Simulation summary

Compound	Space group	Theory	ΔHf [eV per atom]
Ta6Au5C4	P3m1	r2SCAN	-0.48